Tc2Al (I4/mmm): theory against experiment

### Lattice constant c
| source | value | notes |
|---|---|---|
| DFT (PBEsol) | 9.47 Å | calculated |
| lab | 9.5 Å | MoSi2 type |
| lab | 9.476 Å | MoSi2 type |

### Density
| source | value | notes |
|---|---|---|
| r2SCAN meta-GGA | 8.87 g/cm³ | calculated |
| DFT (PBEsol) | 8.966 g/cm³ | calculated |
| lab | 8.895 g/cm³ | X-ray |

### Lattice constant a
| source | value | notes |
|---|---|---|
| DFT (PBEsol) | 2.952 Å | calculated |
| lab | 2.977 Å | MoSi2 type |